ZrN in Fm-3m, O trapped at a vacancy of N, O next to 6 Zr; r2SCAN; partial charge on oxygen from Bader analysis: -1.53 e; V_Bader(O): 11.8 Å3
amorphous In-Ga-Zn-O (In:Ga:Zn = 4:1:1), In atom (bonded to 6 O; to 5 O without the defect; 3.92 Å from the defect) at an O vacancy (charge 0; the missing O was bonded to 4 In; nearest metals In at 1.9 Å, In at 2.2 Å, In at 2.3 Å, In at 2.7 Å and In at 3.9 Å); r2SCAN (remark: such values missed their lab check, which had only other elements; a learned potential made the glass; the sign means little, as η is near 1); ¹¹⁵In nuclear quadrupole coupling constant (C_Q): -203 MHz; ηQ: 0.90
CCHCHO adsorbed on Pt(111); rev-vdW-DF2; closest C(ads)–Pt(surf) contact: 1.96 Å; closest O(ads)–Pt(surf) contact: 2.15 Å; longest C–C bond in the adsorbed species: 1.45 Å; maximum C–H bond distance in the adsorbate: 1.11 Å; internal C-O bond length of the adsorbate: 1.25 Å
the reaction Ru(acac)2(CO)2* → Ru(acac)2(CO)* + CO* on Ru/Si-terminated CsCl-type RuSi(110), acac: acetylacetonate; harmonic transition-state theory on optB88-vdW//rev-vdW-DF2 (remark: the same calculation in rev-vdW-DF2 missed its lab check on barriers); log10 of the forward rate coefficient in s⁻¹ at 200 °C: 9.9; log10 of the forward rate coefficient in s⁻¹ at 300 °C: 10.6; log10 of the forward rate coefficient in s⁻¹ at 400 °C: 11.1
amorphous In-Ga oxide (In:Ga = 1:1), O atom (bonded to 3 Ga; 3.87 Å from the defect) at interstitial H (charge -1; as H on metal; nearest metals In at 1.8 Å, In at 2.1 Å, Ga at 2.7 Å, In at 3.2 Å and Ga at 3.4 Å); HSE06 on r2SCAN geometries (remark: such values missed their lab check; a learned potential made the glass; usually not the lowest form at this charge; includes a lasting rearrangement of the glass); ¹⁷O NMR quadrupolar coupling parameter C_Q: 3.69 MHz
SnS-type SnTe monolayer, at -2% strain along the armchair axis with the other axis held, in a form that is relaxed from a start with the two planes slid opposite ways, and the metals close together between the chalcogens, on the polar form's lattice; r2SCAN+rVV10 (remark: not checked against measurements); energy relative to the polar phase: 183.98 meV per 4-atom cell
α-cristobalite SiO2(101) with 4.9 single silanols per nm², band of the O-H stretch of weakly hydrogen-bonded OH bonded to Si (the higher in wavenumber of 2 such; 2 modes per cell) at the reacting site before the step O-SiMe3* + HfCl4 → O-HfCl3* + SiMe3Cl (earlier: SiMe3(NMe2) binds at O-H and loses NMe2 as HNMe2), 1.6 nm² cell; r2SCAN+rVV10 (remark: such values missed their lab check in r2SCAN+rVV10); ν̃_harm of the band's lowest-wavenumber component: 3742 cm-1; upper end of the band's harmonic frequency range: 3760 cm-1
OH-functionalized 4H-SiC(0001) with one group per top-layer Si atom, band of the Si-O stretch of OH bonded to Si (the higher in wavenumber of 2 such; one mode per cell) at the reacting site before the step O-H* + Hf(NMe2)4 → O-Hf(NMe2)3* + HNMe2, 1.0 nm² surface cell; r2SCAN+rVV10 (remark: an idealized termination); ω_harm: 911 cm-1; harmonic frequency ω of the deuterated analog (D for H): 908 cm-1
one H sitting in an O vacancy of amorphous Ga-Sn oxide having Ga:Sn = 1:1; HISS (remark: a learned potential made the glass; not checked against measurements); σ of the lowest single-hop energy barrier over sites, metal-bound H → hydroxyl, charge +1: 0.35 eV
Pd at the (10-11)[1-210] symmetric tilt grain boundary in hcp Ru, most stable site, one solute atom per 0.66 nm²; r2SCAN; distance from the Pd solute to the nearest Ru atom: 2.64 Å; Pd solute charge from Bader analysis: -0.27 e; Voronoi volume VV of solute Pd: 14.6 Å3
Ti2AlN in P63/mmc, Sb migration by the vacancy mechanism, on Al's site, paired with a vacancy of Al; r2SCAN (remark: not checked against measurements; activation energies built on it missed their lab check); migration barrier within the (001) plane: 0.81 eV; highest saddle-point energy for solute jumps, relative to the most stable solute–vacancy pair: 0.52 eV
GaAl3P4 in P-43m, B on P's site, an ordered alloy; DD-RSH-CAM; nearest-neighbour B–Ga distance, charge state +1: 2.30 Å; off-center displacement of B (charge state +1): 0.03 Å; nearest-neighbour B–Ga distance, charge state 0: 2.15 Å; off-center displacement of B (charge state 0): 0.06 Å; nearest-neighbour B–Ga distance, charge state -1: 2.09 Å; off-center displacement of B (charge state -1): 0.09 Å
amorphous In-Zn oxide (In:Zn = 1:3), Zn atom (bonded to 4 O; 3.53 Å from the defect) at two interstitial H from a split H2 (charge 0; as one H on metal and a hydroxyl; the metals nearest to either H are Zn at 1.6 Å, Zn at 1.7 Å, Zn at 2.5 Å, Zn at 2.5 Å and In at 2.7 Å); r2SCAN (remark: such values missed their lab check; a learned potential made the glass; includes a lasting rearrangement of the glass); ⁶⁷Zn NQCC (C_Q): -18.8 MHz; ηQ: 0.42
bixbyite In₂O₃, Al on the In site next to Ga on the In site (Al_{In}–Ga_{In}), charge +1, spin 1/2, on the In site with 6 O at a mean 2.18 Å and the In site with 6 O at a mean 2.19 Å, about C1 symmetry, nucleus: In with 6 O at 2.09 to 2.36 Å, 4.77 Å from the atom with the most spin; HSE06 (remark: the isotropic part lacks core polarization); ¹¹⁵In isotropic hyperfine constant: -44.6 MHz; anisotropic ¹¹⁵In hyperfine interaction constant b (A∥ = a + 2b): 2.02 MHz
gaseous Ru(C2H4)(CO)4, name: tetracarbonyl(ethylene)ruthenium; binary-encounter-Bethe (BEB) theory on G0W0 levels//ωB97X-D3(BJ) (remark: not checked against measurements); peak electron-impact TICS: 23.6 Å²; peak position of the electron-impact ionization cross section: 84 eV
interstitial hydrogen near the interface of SiO₂ with Si₀.₇₅Ge₀.₂₅(110) pseudomorphically strained to Si, 1.3 Å into the amorphous SiO2 from interface 1, bonded to 1 O at charge +1, bonded to 1 Si at charge -1, Fermi level at the VBM of Si0.75Ge0.25, against H2 molecules; HSE06 (remark: one site in one model; not checked against measurements); formation energy (q = +1): 0.64 eV
(100) germanium substrate, originally bare with buckled dimers in a p(2×2) pattern, that has taken up 4.7 × 10¹⁴ Cl atoms cm⁻², recoil ejection of Cl from the surface, T = 0 K, cell area A = 1.28 nm², E_recoil = 4.054 eV, outward and ⊥ surface, outermost Cl bound to 1 surface Ge, single trajectory; r2SCAN molecular dynamics; attractive force drawing Cl back to the surface after 13.15 fs: 2.38 eV/Å; attractive force drawing Cl back to the surface after 25.11 fs: 2.03 eV/Å; attractive force drawing Cl back to the surface after 43.21 fs: 1.45 eV/Å; attractive force drawing Cl back to the surface after 67.1 fs: 0.64 eV/Å; attractive force drawing Cl back to the surface after 93.89 fs: 0.28 eV/Å
N_O defect in a-In-Ga-Zn-O with a cation ratio of In:Ga:Zn = 2:2:1, at an O position whose bonds measured 1.85 and 1.86 Å to Ga and 2.25 Å to In before the defect was introduced; DD-PBE0 (remark: a learned potential made the glass; not checked against measurements, and a related check on crystals missed; one site in one model; includes a lasting rearrangement of the glass); transition level ε(+/-) measured down from the CBM: 1.00 eV; transition level ε(+/-) measured from the VBM: 2.42 eV
amorphous In-Ga-Zn-O (In:Ga:Zn = 5:1:3), Zn atom (bonded to 5 O at 1.98 to 2.15 Å), quenched structure 5, no defects; LAK on r2SCAN geometries (remark: such values missed their lab check; a learned potential made the glass); ⁶⁷Zn NQCC (C_Q): 22.1 MHz
H–Si(111) (one H on each surface Si), ordered monolayer of the alkene C13H24 (Si-H* + R-CH=CH2 → Si-CH2CH2R*, R = undec-10-enyl), 2-molecule cell, 3.91 molecules/nm²; rev-vdW-DF2 (remark: not checked against measurements); average reaction energy per adsorbate (uncoated surface and gas as reference, negative = favourable): -2.25 eV; area-normalised energy of reaction between the uncoated substrate and the vapour (negative when exothermic): -8.8 eV/nm²
an adatom of vanadium on free-standing monolayer 2H-MoS2; r2SCAN+rVV10 (remark: not checked against measurements); uncharged-defect formation energy (μ_V from bulk bcc V): 2.46 eV
NbB₂ in P6/mmm, vacancy-assisted Zr migration, substituting for Nb, as a complex with a vacant Nb site; r2SCAN (remark: not checked against measurements; the ideal crystal is unstable in this method; activation energies built on it missed their lab check); migration barrier within the (001) plane: 6.10 eV; upper-bound activation energy for migration in three dimensions: 9.41 eV; highest saddle-point energy for solute jumps, relative to the most stable solute–vacancy pair: 6.10 eV
zinc blende GaP, Cd on the Ga site next to Mg on the Ga site (Cd_{Ga}–Mg_{Ga}), charge -1, spin 1/2, about Cs symmetry, nucleus: P with 4 Ga at 2.35 to 2.37 Å, 3.75 Å from the atom with the most spin, mean of 2 alike; r2SCAN on HSE06 geometries; atomic spin population (Voronoi partitioning): 0.020 electrons
beta-Ga2O3 in C2/m, Ca on Ga's site next to Fe on Ga's site, charge +1, spin 3/2, on the Ga site with 6 O at a mean 2.00 Å and the Ga site with 6 O at a mean 2.00 Å, about C1 symmetry, nucleus: Fe with 6 O at 1.74 to 1.96 Å, part of the defect and with the most spin; HSE06 (remark: the ground state is unsure); atomic spin population (Voronoi partitioning): 2.811 electrons; site-projected net spin of s character (PAW sphere): 0.015 electrons; Np↑ − Np↓ in the atom's PAW sphere: 0.028 electrons; atomic d spin population ρd (PAW sphere): 2.748 electrons